DFT results

ZrO₂ (zirconia) in I4/m, tetragonal; DFT (r2SCAN); density 4.20 g/cm³; energy above competing phases 153 meV/atom; cohesive energy 7.38 eV/atom [lab value: ZrO2 (phase not stated): density = 6000 kg/m³ (engineering ceramic), cohesive energy = 7.7 eV per atom (heat of atomization, solid oxide)]
BaW2O7 in P21/c; DFT (r2SCAN); volume 13.5 Å³ per atom